DFT results

self-trapped holes (a peroxide at charge +2) in amorphous In-Zn oxide (In:Zn = 1:2), on atoms within a few Å of an O site at the top of the valence band, originally bonded to Zn at 1.92 Å, Zn at 1.94 Å, In at 2.09 Å, Zn at 2.10 Å by HISS (remark: a learned potential made the glass; not checked against measurements, and a related check on crystals missed; one site in one model) => trap depth E_c − E_t (2+/0) 1.86 eV, trap level E_t − E_v (2+/0) 1.04 eV
OH adsorbed on the O-precovered (10.7 nm⁻²), Al/Ni-terminated NiAl(110) surface, A = 0.94 nm² by rev-vdW-DF2 (remark: this method missed its lab check on clean surfaces; the surface itself rearranges; an adsorbed state may be short-lived) => ΔE_f [H2O(g)/H2(g) reference] -1.08 eV, ΔE_ads relative to the clean surface (positive = weaker adsorption) -0.35 eV
a 5-atom Mo cluster on β-Si3N4(10-10) with 4.5 NH2 and 4.5 NH per nm², lowest form found, unreacted with the surface by r2SCAN+rVV10 (remark: this method missed its lab check; rests on an intact structure that is metastable against reacting with the surface) => ΔE of fission into supported clusters of size 3 and 2 4.03 eV
c-In2O3, substitutional Fe on the In site (Fe_In), charge +2, spin 3/2, on the In site with 6 O at a mean 2.18 Å, about S6 symmetry, nucleus: O with 4 In at 2.11 to 2.25 Å, 4.02 Å from the atom with the most spin, mean of 6 alike by r2SCAN on HSE06 geometries => C_Q(¹⁷O) 1.74 MHz, Voronoi spin population of the atom 0.003 electrons
low-density amorphous structure of InGaZnO4 at 5.24 grams per cubic centimetre, In atom (bonded to 5 O at 2.05 to 2.23 Å), defect-free, melt-quenched sample 1 by LAK on r2SCAN geometries (remark: such values missed their lab check, which had only other elements; a learned potential made the glass) => ¹¹⁵In NQCC (C_Q) 202 MHz
one Al atom on free-standing graphene with a divacancy whose 4 rim atoms are replaced by O by HSE06+rVV10 on r2SCAN+rVV10 geometries (remark: not checked against measurements; a trap on the path costs more to leave) => penetration barrier through the sheet from the landing site 1.34 eV
wurtzite GaN containing 25 at.% lutetium relative to total cations, relaxed lattice parameters and positions (zero stress), one Ga36Lu12N48 SQS, no configurational averaging by LDA (remark: not checked against measurements) => k_t² 7.7 %
amorphous Al2O3 film surface with an areal OH density of 7.2/nm², reaction O-H* + MoCl5 → O-MoCl4* + HCl at a full inhibitor layer of (dimethylamino)trimethylsilane (bound by SiMe3(NMe2) + H* → SiC3H9* + C2H7N; 2.7 per nm²), less one molecule per cell,, supercell area of 1.11 nm² by r2SCAN+rVV10 (remark: one patch of a glass that a learned potential made; the slab has a lower form) => Bader atomic charge of the O atom taking part in the reaction, at the transition state -0.91 e, Bader atomic charge of the H atom taking part in the reaction, at the transition state 0.51 e, Bader atomic charge of the Mo atom taking part in the reaction, at the transition state 2.21 e, Bader atomic charge of the Cl atom taking part in the reaction, at the transition state -0.59 e
N vacancy near the interface of Si3N4 deposited on the polar faces of Al0.25Ga0.75N, interface 2 between Al0.25Ga0.75N (N face, (000-1)) and amorphous Si3N4, 2.3 Å into the Si3N4, 3 Si nearest neighbours by HSE06 (remark: one site in one model; the defect moves or rebonds away from this site) => total spin magnetization in charge state 0 1 Bohr magnetons, closest Si–Si distance across the vacancy at charge 0 2.69 angstrom, maximum on-site spin moment from Hirshfeld partitioning, on Si, charge state 0 0.50 Bohr magnetons
monoclinic ZrHfO4 [#7], substitutional Mg on the Hf site (Mg_Hf), total magnetization (μB): 0 for q = 0, 1 for q = -1 by HSE06 (remark: the same atoms are lower as another defect; one charge is never the lowest (negative U); one vibration describes it poorly; the host also self-traps holes; such barriers missed their lab check, and real ones can be far lower) => classical hole-capture energy barrier from the crossing of the configuration-coordinate curves, initial charge -1 0.46 eV
cubic W [#229], substitutional Sb (W site) at the 1/2⟨111⟩ dislocation of edge character, 1/2⟨111⟩(110) slip system, dislocation line along ⟨112⟩, one defect every 7.7 Å along the dislocation by RPBE on PBEsol geometries (remark: the same calculation in r2SCAN missed its lab check) => binding energy to the dislocation (positive = attractive) 1.82 eV
pristine molybdenum (110) substrate, C atom (in CH3; bonded to 3 H, and to 3 Mo of the surface) of reacted AlMe2(OiPr) (split into C4H10AlO (on Mo) and CH3 (on Mo)), surface concentration Γ = 0.89 nm⁻² by r2SCAN ΔSCF on r2SCAN+rVV10 geometries (remark: its lab check passed, but had no case like this; other products may be lower) => C 1s core-level binding energy relative to E_F (calibrated against one experimental peak) 284.26 eV
monoclinic (P21/c) Hf0.5Zr0.5O2 with Ge on 6.25% of the cation sites and Ti on 6.25% of the cation sites, stress-free, one quasi-random Hf14Zr14Ge2Ti2O64 cell by HSE06 (remark: not checked against measurements) => short lattice constant of the pseudocubic cell 5.098 angstrom, intermediate pseudocubic lattice parameter 5.118 angstrom, length of the longest pseudocubic cell edge 5.330 angstrom
transition state of the gas-phase ligand exchange RuCp2 + AlCl3 → RuCpCl + AlCpCl2, step 1 of the 2-step singlet mechanism by ωB97X-D3(BJ) => imaginary-mode wavenumber (magnitude) 142 1/cm, Hirshfeld partial charge summed over the first reactant's atoms 0.39 e
monoclinic Ga2O3, O-Al pair (O_i–Al_Ga), charge -2, on the Ga site with 6 O at 1.94 to 2.08 Å, atom: O with 4 Ga at 2.03 to 2.07 Å and 3 O at 2.38 to 2.41 Å, part of the defect by PBEsol ΔSCF on r2SCAN geometries (remark: such values missed their lab check) => O 1s binding energy minus its site-averaged value in the defect-free lattice -2.15 eV
the reaction SiFI2* → SiI2* + F* on Si-terminated MnP-type RhSi(011) (axes b < a < c) by r2SCAN+rVV10//rev-vdW-DF2 (remark: the same calculation in rev-vdW-DF2 missed its lab check; a lower path, on which other bonds change too, may exist) => forward activation barrier from the adsorbed reactant 0.59 eV
gas-phase reaction Hhfac → hfac + H, Hhfac: hexafluoroacetylacetone (enol), hfac: hexafluoroacetylacetonate by ωB97M-V//PBE0-D3(BJ) (remark: not checked against measurements) => ΔH_r(T = 298 K) 414.7 kJ/mol
aqueous conversion of [Ge(C6H4O2)(OH)2(H2O)] (trigonal bipyramidal, singlet, ligand bound by 2 phenolic O) to [Ge(C6H4O2)(OH)2] (tetrahedral, singlet, ligand bound by 2 phenolic O), balanced by liquid water; ligand, in any protonation state: catecholate by LC-ωPBE-D3(BJ)/SMD//B3LYP-D4 with no outer waters (remark: not checked against measurements) => change in standard Gibbs free energy at 25 °C 4.0 kJ/mol
O vacancy with 2 neighboring O replaced by 2 N, near the a-Al2O3/a-InGa3Zn2O8 interface, in the amorphous InGa3Zn2O8, 0.3 Å away from interface 1 by TASK (remark: one site in one model; a metastable level in HSE06; includes a wider rearrangement of the stack; the same calculation in HSE06 missed its lab check) => Fermi level above the amorphous InGa3Zn2O8 VBM at which charge states +3 and +2 have equal formation energy 1.75 eV, Fermi level above the amorphous InGa3Zn2O8 VBM at which charge states +2 and +1 have equal formation energy 0.49 eV
bare C54-phase TiSi2(001), surface Si atom (bonded to 4 Ti and 2 Si, and to Al of the adsorbate; 0.1 Å below the adsorbate-free surface's top heavy atom) beside intact adsorbed AlMe2Cl, surface concentration Γ = 0.64 nm⁻² by r2SCAN ΔSCF on r2SCAN+rVV10 geometries (remark: its lab check passed, but had no case like this; the thin slab distorts; the surface is metastable, as it has a lower form; at best metastable, as a reacted form is lower) => Si 2p3/2 core-level binding energy relative to E_F (calibrated against one experimental peak) 98.90 eV, binding energy offset of the silicon 2p3/2 photoemission peak from the substrate's own peak -0.07 eV, Si 2p3/2 core-level shift excluding final-state screening, relative to the same line of the substrate 0.00 eV, final-state (screening) contribution to the Si 2p3/2 binding energy shift from the substrate line -0.07 eV
Si, Au at a substitutional site (Au_Si), charge 0, spin 1/2, about C1 symmetry, nucleus: Si with 4 Si at 2.35 to 2.36 Å, 3.81 Å from the atom with the most spin by HSE06 (remark: not the lowest state that a search found; the ground state is unsure) => Voronoi spin population of the atom 0.033 electrons, s-projected spin magnetization within the atom's PAW sphere 0.002 electrons, local p-channel spin population (PAW-sphere projection) 0.013 electrons, atomic d spin population ρ_d (PAW sphere) 0.001 electrons
wurtzite AlN doped with 8.33% La on the cation sites, with the dopants aligned in continuous columns along the c axis, Al44La4N48 periodic cell, no epitaxial constraint, relaxed lattice by LDA => clamped static relative permittivity perpendicular to the c axis 9.97, static dielectric tensor component ε_33 at fixed strain 10.75
the gas-phase reaction Al(CH3CH(CH2)CH3)2Cl → Al(CH3CH(CH2)CH3)(CH3CHCH2)Cl + CH3 by optB88-vdW//PBE0-D3(BJ) (remark: not checked against measurements) => ΔH_r(T = 298 K) 300.9 kJ/mol
dimerized Ge(100) slab (2×1 reconstruction, one terminal H per dimer atom), band of the symmetric Mo-O stretch of O bonded to Mo (one mode per cell) at the reacting site after the step Ge-H* + MoO2Cl2 → Ge-MoO2Cl* + HCl, simulation cell of 1.3 nm² by r2SCAN+rVV10 (remark: the product may have lower forms) => band position (harmonic approximation) 1010 1/cm, harmonic frequency with H replaced by D 1010 1/cm